β-Si3N4, (0001)-oriented surface, 7.3 Å film
functional: r2SCAN+D4
ionization energy: 6.02 eV

Bi2Sb2SeSTe4, sheet
functional: PBEsol
remark: doubtful
ionization energy: 4.96 eV

MgHfN2 (space group No. 122), (110)-oriented surface, 5.1 Å film
functional: optB88-vdW
ionization energy: 3.81 eV

MgCd3ZnTe5 (space group No. 160), (11-20)-oriented surface, 4.5 Å film
functional: LAK
ionization energy: 5.62 eV

TlI (space group Cmcm), sheet, 2 layers
functional: LDA
ionization energy: 5.08 eV
expt.: TlI (Cmcm): ionisation energy = 5.6 eV (p-type)

Rb2SnF6 (space group P-3m1), (11-20) surface, 9.3 Å film
functional: r2SCAN
ionization energy: 8.63 eV

Si2GeSn (space group No. 160), (11-20)-oriented surface, 6.2 Å film, hydrogen-capped
functional: PBE+D3
ionization energy: 4.77 eV

ZrTe5 (space group No. 63), 2D sheet, 2 layers
functional: PBE+D3(BJ)
ionization energy: 4.42 eV